Simulation summary

| Formula | Space group | System | Theory | Remark | Result | observed |
|---|---|---|---|---|---|---|
| Pt2NiAl4 | R-3m | - | DFT (LDA) | - | average volume per atom 14 Å³/atom | - |
| TaTi2O6 | P312 | - | DFT (LDA) | - | density of states within about 0.2 eV of the Fermi energy 0.691 states/eV per atom; degree of spin polarisation around EF 30.55 %; maximum spin magnetic moment on a single atom 0.268 μB | - |
| CaSn2Te3 | P-3m1 | (0001) in-plane biaxial strain of +2% | DFT-HSE06 | - | CBM effective mass 0.18 m_0 | - |
| Zr4N2O5 | I4cm | - | DFT-r2SCAN | without LO-TO splitting | highest Γ-point phonon frequency 762 cm-1 | - |
| CoIn6 | P4/mmm | uniaxial strain ε = -2% along [100] | DFT-r2SCAN | - | cell length c 8.189 Å; volumetric mass density 7.732 g/cm^3; mean nearest-neighbour distance 2.804 Å; smallest first-neighbour distance of indium 2.659 Å; longest In bond length in the first coordination shell 3.433 Å; ⟨ε⊥⟩ 0.659 % | - |
| RuAgCo | P3m1 | - | PET-OMat-S (machine-learned potential) | - | G_VRH 71.38 GPa; VRH Young's modulus 185.9 GPa; elastic stiffness c11 303.1 GPa; elastic stiffness c12 122.0 GPa; elastic stiffness c13 79.39 GPa; elastic stiffness c33 256.3 GPa | - |
| Cs3RbSe2 | P-4m2 | - | optB88-vdW | - | hole eff. mass (directional harmonic avg.) 1.976 m_0 | - |
| CaPdCuGa2 | I-4m2 | - | vdW-DF-C09 | - | density of states within about 0.2 eV of the Fermi energy 0.441 states/eV per atom | - |
| C2N2Se3 | Pnma | at 1 GPa | rVV10 | - | calculated band gap 1.6 eV | - |
| Na2AgTlF6 | R3 | - | PET-OMat-S (machine-learned potential) | - | average volume per atom 16 Å³/atom | - |
| Cu2SnSeTe2 | Cmc21 | - | DFT-r2SCAN | - | calculated band gap 0.0 eV | - |
| L12 PtCo3 | - | (110) in-plane biaxial strain of -0.8% | DFT-PBEsol | doubtful | magnetocrystalline anisotropy energy (positive for an easy axis) 0.048 meV per atom; MAE density (easy axis if positive) 0.666 MJ/m³ | unstrained PtCo3 (hcp, P63/mmc): magnetic anisotropy constant 2 MJ/m³ (uniaxial Ku, rounded to one digit) |
| SrTiIrAl | F-43m | - | PET-OMat-S (machine-learned potential) | - | elastic stiffness c11 145.3 GPa; elastic stiffness c12 82.67 GPa; elastic stiffness c44 -12.20 GPa | - |
| MoCo2Ti | P4/mmm | under 10 GPa | DFT-r2SCAN | - | average volume per atom 12 Å³/atom | - |
| Sn7S6Se | R-3 | - | DFT-r2SCAN | - | average volume per atom 25 Å³/atom | - |
| ζ-Mn2N | Pbcn | - | DFT-HSE06 | doubtful: it relaxed to a cell whose proportions differ from the given one's by over 8% | average volume per atom 13 Å³/atom | - |